* PdS (P4_2/mmc): PBEsol+DMFT maximum dynamically screened moment of a d shell in the paramagnetic state 0.026 μB, maximum short-time (τ = 0) d-shell moment 0.828 μB, quasiparticle mass enhancement factor m*/mb 1.062
* NbPt2Zn (P4/mmm): PBEsol+DMFT maximum dynamically screened moment of a d shell in the paramagnetic state 0.283 μB, maximum short-time (τ = 0) d-shell moment 1.774 μB, quasiparticle mass enhancement factor m*/mb 1.143
* MnN (P-62m): PBEsol+DMFT maximum dynamically screened moment of a d shell in the paramagnetic state 3.121 μB, maximum short-time (τ = 0) d-shell moment 3.455 μB
* η-Mn3N2 (I4/mmm), -0.8% uniaxial strain along [001]: PBEsol+DMFT maximum dynamically screened moment of a d shell in the paramagnetic state 4.181 μB, maximum short-time (τ = 0) d-shell moment 4.289 μB
* Fe3Al (Fm-3m), +2% biaxial strain in the (001) plane, other dimensions held: PBEsol+DMFT maximum dynamically screened moment of a d shell in the paramagnetic state 2.343 μB, maximum short-time (τ = 0) d-shell moment 2.630 μB
* CrN2Ti (P4/mmm): PBEsol+DMFT maximum dynamically screened moment of a d shell in the paramagnetic state 2.466 μB, maximum short-time (τ = 0) d-shell moment 2.836 μB
* AgBa2CoN (P4/mmm): PBEsol+DMFT maximum dynamically screened moment of a d shell in the paramagnetic state 1.064 μB, maximum short-time (τ = 0) d-shell moment 1.796 μB, quasiparticle mass enhancement factor m*/mb 2.712
* Fe2Zn2OSe3 (C222), on the lattice of Fe2Zn2OTe3: PBEsol+DMFT maximum dynamically screened moment of a d shell in the paramagnetic state 3.131 μB, maximum short-time (τ = 0) d-shell moment 3.225 μB